| crystal | system | functional | remark | result |
|---|---|---|---|---|
| isolated slab with 6 metal-atom layers built from bulk ferroelectric Pca21 HfO2 in the (100) orientation | polar c axis, -1.5% in-plane biaxial strain, unpassivated | one-shot HSE06 on r2SCAN+rVV10 orbitals and geometries | not checked against measurements | surface energy (mean of both faces, relative to the equally strained crystal) 1.54 J/m²; energy relative to the bulk monoclinic (P21/c) phase without strain 490.5 meV per cation; energy of the equally strained crystal that it was cut from relative to the bulk monoclinic (P21/c) phase without strain 97.0 meV per cation |
| free-standing rock-salt (Fm-3m) MgO(110) slab with 10 cation layers | 2×2 supercell, 2 NH3 adsorbed on each surface per 50 Å² cell | one-shot HSE06 on r2SCAN+rVV10 orbitals and geometries | not checked against measurements | surface energy (mean of both faces, relative to the crystal and free NH3 at 0 K) 1.26 J/m²; energy relative to the bulk rock salt (Fm-3m) phase and free NH3 at 0 K 195.2 meV per cation; energy change from the bare film (per NH3 taken up, negative if favorable) -1.778 eV |